DFT results

Task: estimate the diffusion Monte Carlo on cohesion (with LDA's fixed nodes) result for Mg₂N₂Sr (space group #164).
Answer: E_coh (DMC) 3.72 eV atom⁻¹

Task: estimate the r²SCAN result for AuO₆Tb₃ (space group #2).
Answer: ΔHf -3.0 eV atom⁻¹